Rb$_3$K$_3$TeS$_2$Se$_3$ [R3], -1.5% uniaxial strain parallel to [1$\bar{1}$00] | r2SCAN meta-GGA (remark: without LO-TO splitting) | highest zone-center phonon frequency 360 cm-1
K$_4$CdP$_2$ [R$\bar{3}$m] | PBEsol+D3 | formation energy -0.34 eV/atom
Ba2YZrO6 [C2/m], -2.4% biaxial strain in the (001) plane | MACE-MPA-0 (machine-learned potential) | volume 16.0 Å³/atom
Ba$_2$AuAs [Fm$\bar{3}$m] | r2SCAN+SOC | formation energy -1.12 eV/atom